According to r2SCAN+U, trigonal KCdPuBr6 in P-31c has a mean K Bader volume of 23.3 Å3, a mean Cd Bader volume of 17.2 Å3, a mean Pu Bader volume of 21.7 Å3 and a mean Br Bader volume of 42.8 Å3.

At the r²SCAN level, tetragonal Ca2RhAu in P4/mmm shows a mean Ca Bader volume of 13.1 Å3, a mean Rh Bader volume of 29.6 Å3 and a mean Au Bader volume of 30.1 Å3.

At the r2SCAN+U level, Ba3Ni6V2O8(AsO4)4 in P1 shows a mean Ba Bader volume of 24.6 Å3, a mean Ni Bader volume of 8.4 Å3, a mean V Bader volume of 7.3 Å3, a mean As Bader volume of 7.7 Å3 and a mean O Bader volume of 13.8 Å3.

According to r2SCAN+rVV10, rhombohedral ZnScTe in R-3m has a mean Zn Bader volume of 19.2 Å3, a mean Sc Bader volume of 12.0 Å3 and a mean Te Bader volume of 45.3 Å3.

According to r²SCAN, cubic Ba4GaNb3O12 in Im-3m has a mean Ba Bader volume of 21.0 Å3, a mean Ga Bader volume of 7.4 Å3, a mean Nb Bader volume of 9.6 Å3 and a mean O Bader volume of 12.5 Å3.

According to r2SCAN+rVV10, rhombohedral CaZnPBr in R-3m has a mean Ca Bader volume of 13.3 Å3, a mean Zn Bader volume of 14.0 Å3, a mean P Bader volume of 27.2 Å3 and a mean Br Bader volume of 38.8 Å3.

At the r2SCAN+rVV10 level, CsRb2TlBr4 in P2/m shows a mean Cs Bader volume of 39.1 Å3, a mean Rb Bader volume of 29.7 Å3, a mean Tl Bader volume of 35.6 Å3 and a mean Br Bader volume of 46.5 Å3.

According to r2SCAN+U, tetragonal PuPoO4 in I41/amd has a mean Pu Bader volume of 15.4 Å3, a mean Po Bader volume of 14.8 Å3 and a mean O Bader volume of 12.4 Å3.

At the r2SCAN+rVV10 level, monoclinic C14H12N2S4 in P21/c shows a mean C Bader volume of 10.4 Å3, a mean H Bader volume of 6.3 Å3, a mean N Bader volume of 16.4 Å3 and a mean S Bader volume of 24.2 Å3.

According to r²SCAN, rhombohedral LaCrAs2 in R-3m has a mean La Bader volume of 21.9 Å3, a mean Cr Bader volume of 12.6 Å3 and a mean As Bader volume of 27.2 Å3.

At the r2SCAN+rVV10 level, Ba5Al2As6 in Pbam shows a mean Ba Bader volume of 27.8 Å3, a mean Al Bader volume of 10.7 Å3 and a mean As Bader volume of 39.7 Å3.

According to r2SCAN+U, tetragonal BaAcFeO4 in I4mm has a mean Ba Bader volume of 22.0 Å3, a mean Fe Bader volume of 7.5 Å3, a mean Ac Bader volume of 21.4 Å3 and a mean O Bader volume of 13.5 Å3.

At the r²SCAN level, tetragonal Y11Al2Ge8 in I4/mmm shows a mean Y Bader volume of 16.9 Å3, a mean Al Bader volume of 24.4 Å3 and a mean Ge Bader volume of 32.5 Å3.

According to r²SCAN, orthorhombic AgAuZn3 in Cmcm has a mean Ag Bader volume of 18.7 Å3, a mean Au Bader volume of 22.7 Å3 and a mean Zn Bader volume of 13.3 Å3.

At the r²SCAN level, orthorhombic ZrAu4In in Cmmm shows a mean Zr Bader volume of 13.3 Å3, a mean Au Bader volume of 20.8 Å3 and a mean In Bader volume of 15.6 Å3.

According to r2SCAN+U, tetragonal MnGeO4 in I41md has a mean Mn Bader volume of 6.6 Å3, a mean Ge Bader volume of 6.0 Å3 and a mean O Bader volume of 10.8 Å3.